Simulation summary

Within HSE06, a Nb$_3$Pd(010) slab (Cmmm, #65) (slab thickness = 4.4 Å) is found to have a theoretical E$_g$ of 0.00 eV.

Within PBEsol, ordered Ag$_2$Al$_{0.5}$Ga$_{0.5}$ (P321, #150) is found to have a theoretical E$_g$ of 0.00 eV.

an orthorhombic NaBF$_4$(100) slab (slab thickness = 3.4 Å) was studied in r2SCAN, where its theoretical E$_g$ equals 8.73 eV.

Within HSE06, ordered AlP$_{0.5}$As$_{0.5}$ (R$\bar{3}$m, #166) is found to have a theoretical E$_g$ of 0.00 eV.

a Sn$_2$SSe$_2$Te(110) slab (Imm2, #44) (slab thickness = 5.4 Å) was studied in r2SCAN, where its theoretical E$_g$ equals 0.15 eV.

Within HSE06, a Ba$_2$Au$_2$SnAs(11$\bar{2}$0) slab (P$\bar{6}$m2, #187) (slab thickness = 6.9 Å) is found to have a theoretical E$_g$ of 0.00 eV.

A two-dimensional structure of hexagonal W$_2$N$_3$ (2-layer) was studied in HSE12s, where its theoretical E$_g$ equals 0.00 eV.

Cd$_2$Hg$_2$SSe$_3$ (P3m1, #156) was studied in HISS, where its theoretical E$_g$ equals 0.92 eV.

The (11-20) surface of NaZrS2 (R-3m) (5.4 Å film) was studied in LDA, where its theoretical E$_g$ equals 0.00 eV.

Within HISS, ZrRu$_2$Ge$_2$ (I4/mmm, #139) is found to have a theoretical E$_g$ of 0.00 eV.

a Zr$_2$CuGe$_4$(001) slab (Cmcm, #63) (slab thickness = 3.8 Å) was studied in PBEsol, where its theoretical E$_g$ equals 0.00 eV.

Within WC, AuCu$_4$Mg$_2$Zn$_2$ (Imm2, #44) is found to have a theoretical E$_g$ of 0.00 eV.

CdZn5Se4S2 (P31m) was studied in SOGGA11-X, where its theoretical E$_g$ equals 4.14 eV.

Within HSE06, a BaLaFeO$_4$(100) slab (I4mm, #107) (slab thickness = 3.8 Å) is found to have a theoretical E$_g$ of 3.61 eV.

Within HSEsol, SrSiF (C2/m, #12) is found to have a theoretical E$_g$ of 0.85 eV.

a MgLa$_3$Al$_2$(110) slab (P4/mmm, #123) (slab thickness = 7.9 Å) was studied in HSE06, where its theoretical E$_g$ equals 0.00 eV.